First-principles data

crystal & theory & remark & segregation energy from the Ru lattice interior, most stable bulk site as reference (negative = stable segregation) [eV] \\
\hline
Pd diffusion along the [1$\bar{1}$00] symmetric tilt boundary with a (11$\bar{2}$2) boundary plane in hcp Ru & r2SCAN & this method missed its lab check & -0.25 \\